| Crystal | Space group | System | Functional | Remark | Top optical phonon [cm⁻¹] |
|---|---|---|---|---|---|
| CrB-type YGe | Cmcm | -1.6% biaxial strain in the (001) plane | r²SCAN | without LO-TO splitting | 219 |